[r2SCAN+rVV10] SnBiTe3 (space group P-31m, #162): energy of formation = -0.20 eV/atom
[DFT (PBEsol)] La5As4Sb (space group C2/m): energy of formation = -1.47 eV/atom
[hybrid DFT (HSE06)] CaCuAl (space group I4/mmm) (remark: doubtful: it includes the strain energy of another functional's geometry): energy of formation = -0.25 eV/atom
[hybrid DFT (HSE06)] Pd4Pt4In (space group I4/mmm, #139): energy of formation = -0.30 eV/atom
[DFT (PBEsol)] Mg6Si2N (space group Fm-3m, #225): energy of formation = -0.26 eV/atom
[DFT (LDA)] TiTe (titanium monotelluride) (space group P4/nmm, #129) (remark: doubtful: it includes the strain energy of another functional's geometry): energy of formation = -0.74 eV/atom
[hybrid DFT (HSE06)] Pb6Se3STe2 (space group C2): energy of formation = -0.53 eV/atom
[hybrid DFT (HSE06)] Rb6TeSF2 (space group Fm-3m): energy of formation = -1.72 eV/atom